First-principles data

B solute at the Σ9(221)[1-10] STGB in fcc Rh (substituting for Rh 0.1 Å from the boundary plane, one solute atom per 0.87 nm²) was studied in DFT (r2SCAN) (remark: this method missed its lab check), where its segregation energy from an interstitial site in bulk Rh (negative if bound) equals 0.06 eV.
H at the Rh(111)/TiN(111) coincidence interface with Ti-terminated TiN (one solute atom per 1.00 nm², matched at 16:13 surface cells, rotated by 13.9°, TiN strained by -0.4% and -0.4%) was studied in DFT (r2SCAN) (remark: not checked against measurements; an idealized interface, with no sites tried inside the TiN), where its segregation energy from an interstitial site in bulk Rh (negative if bound) (most stable site) equals -0.32 eV.
Within DFT (r2SCAN), N at the Rh(111)/TaN(0001) coincidence interface with Ta-terminated WC-type TaN (one solute atom per 1.00 nm², matched at 16:13 surface cells, rotated by 13.9°, TaN strained by 1.5% and 1.5%) (remark: not checked against measurements; an idealized interface, with no sites tried inside the TaN) is found to have a segregation energy from an interstitial site in bulk Rh (negative if bound) (most stable site) of -2.34 eV.
N at the coincidence interface of Rh(111) with N-terminated wurtzite AlN(000-1) (substituting on the most open Rh site, one solute atom per 0.75 nm², matched at 4:3 surface cells, rotated by 30°, AlN strained by -0.1% and -0.1%) was studied in DFT (r2SCAN) (remark: not checked against measurements; an idealized interface, with no sites tried inside the AlN; the solute relaxes over 1 Å off that site), where its segregation energy from an interstitial site in bulk Rh (negative if bound) equals -0.63 eV.
boron at the coincidence-lattice interface of rhodium (111) with the (0001) face of β-phase Si3N4 (most stable interstitial site, one solute atom per 1.56 nm², matched at 25:3 surface cells, rotated by 30°, Si3N4 strained by 2% and 2%) was studied in DFT (r2SCAN) (remark: not checked against measurements; an idealized interface, with no sites tried inside the Si3N4), where its segregation energy from an interstitial site in bulk Rh (negative if bound) equals -0.88 eV.
Within r²SCAN+rVV10, H at the coincidence interface of Rh(111) with two sheets of graphene (one solute atom per 0.81 nm², matched at 13:16 surface cells, rotated by 13.9°, graphene strained by -1.6% and -1.6%) (remark: not checked against measurements; an idealized interface, with no sites tried inside the graphene) is found to have a segregation energy from an interstitial site in bulk Rh (negative if bound) (most stable site) of -0.78 eV.
solute C at the coherent Rh(111)/Ru(0001) heterointerface (substituting for Rh 2.2 Å from the interface plane, one solute atom per 0.75 nm², matched at 1:1 surface cells, rotated by 0°, Ru strained by -0.6% and -0.6%) was studied in DFT (r2SCAN) (remark: not checked against measurements; an idealized interface, with no sites tried inside the Ru; the solute relaxes over 1 Å off that site), where its segregation energy from an interstitial site in bulk Rh (negative if bound) equals 1.30 eV.
C segregated to the coincidence interface between Rh(111) and Ti(0001) (one solute atom per 1.00 nm², matched at 16:13 surface cells, rotated by 13.9°, Ti strained by 1.6% and 1.6%) was studied in DFT-PBEsol (remark: not checked against measurements; an idealized interface, with no sites tried inside the Ti; a lower structure may exist), where its segregation energy from an interstitial site in bulk Rh (negative if bound) (most stable site) equals -0.66 eV.